Calculated properties

Compound & Space group & System & Method & Remark & Result \\
\hline
Po$_2$Bi$_2$S & - & ultrathin sheet, two layers, parallel, Po over Po & HSE06+D3 & - & calculated smallest direct gap 1.104 eV; binding energy of the two layers 0.189 J/m² \\
monoclinic Fe$_2$Co$_2$Ni$_3$Pd$_3$ & Pm & 1 + 1 superlattice & DFT (r2SCAN) & doubtful: it includes the strain energy of another functional's geometry & formation energy 0.02 eV per atom \\
monoclinic ordered Mg$_{0.5}$Cd$_{0.5}$Te$_{0.5}$Se$_{0.5}$ & Cm & 2 + 2 superlattice & DFT-PBEsol & - & density of states within about 0.4 eV of the Fermi level 0.136 states/eV per atom \\
La2Lu2Ge2O & I4/mmm & - & DFT-PBEsol & - & density of states within about 0.4 eV of the Fermi level 0.724 states/eV per atom \\